| formula | case | functional | remark | Hf 4f7/2 binding energy shift relative to the substrate peak [eV] |
|---|---|---|---|---|
| amorphous HfO₂ with 6.7 OH groups/nm² | surface Hf atom (bonded to 6 O, and to I of the adsorbate; 3.2 Å below the adsorbate-free surface's top heavy atom) beside reacted HI (split into I (on Hf) and H (on O)), coverage 0.84 per nm² | HSE06 ΔSCF on r²SCAN+rVV10 geometries | its lab check passed, but had no case like this; one small patch, and a learned potential made the glass; other products may be lower; less sure for a transition metal in a compound | 0.25 |